First-principles data

Formula, Symmetry, System, Theory, Remark, Result
HfPtNi4, F-43m, "neutral hafnium on the nickel site, 24-site supercell", LDA, -, N(E) within ~0.4 eV of E_F 0.922 states/eV per atom
Ga2SiSe, I-42d, -, HSE06, -, electron effective mass 0.19 m_e
CaBi, P4/mmm, "neutral carbon interstitial, 32-site supercell", HSE06, doubtful, N(E) within ~0.4 eV of E_F 0.300 states/eV per atom
Ge7Si9, Cm, "neutral silicon vacancy defect (site 1 of 9), 48-site supercell", LDA, "doubtful: the moment doesn't fit the electron count, so bands are partly filled on this k-mesh", net spin magnetization integrated over the cell 0.500 μ_B; largest local magnetic moment (spin contribution) 0.269 μ_B
Cu2ZrTe3, C2/m, "(001) surface, 21.4 Å film", BEEF-vdW, -, calculated bandgap energy 0.00 eV
Sc4BBrCl4, C2/m, -, r²SCAN, -, a-axis length 16.09 Å; cell length b 3.610 Å; unit cell dimension c 7.614 Å
RuCoGa2, Fm-3m, "(110)-oriented surface, thickness t = 6.2 Å", r²SCAN, -, E_vac − E_F 4.76 eV
CaSc4NiO8, R3m, -, vdW-DF-cx, -, calculated max. energy gap near E_F 1.249 eV; calculated occupied-unoccupied gap 1.249 eV
La8Rh3Co, R-3m, "zirconium substitutional on lanthanum (next to 3 Rh), on 1 of 16 sublattice sites", HSE06, -, N(E) within ~0.4 eV of E_F 0.813 states/eV per atom
BiSb3SeTe5, Cm, "atomically thin sheet, 1 layer thick", rev-vdW-DF2, doubtful, VBM depth below vacuum 5.23 eV
Sr2Ru2As2N, C2/m, "germanium substitutional on arsenic, on 1 of 8 sublattice sites", GGA-PBEsol, -, energy of substitution 0.41 eV
Ti6BP2, P-62m, "(10-10) surface, 5.6 Å film", BLYP, -, N(E) within ~0.2 eV of E_F 1.403 states/eV per atom